Simulation summary

reaction of SnCl4 with CH3SH to form Sn(CH3S)Cl3 and HCl in the gas phase
functional: ωB97X-D3(BJ)
Sn–S internuclear separation for the new bond in the first-listed product: 2.33 Å
Mayer bond order between the newly bonded Sn and S atoms in the first product: 1.08
Hirshfeld charge q(Sn) in the first product: 0.51 e
H-Cl distance (new bond, second product): 1.28 Å
Mayer bond index for the H-Cl bond formed in the second product: 0.99